First-principles data

## gallium mononitride, Na on the Ga site, charge 0, spin 1, about Cs symmetry, nucleus: Ga with 4 N at 1.93 to 1.94 Å, 1.94 Å from the atom with the most spin, mean of 2 alike, the higher in isotropic coupling's size of 2 such
DD-PBE0 on HSE06 geometries results
⁶⁹Ga quadrupolar coupling constant C_Q: 13.7 MHz
net spin within the atom's Voronoi cell: -0.006 electrons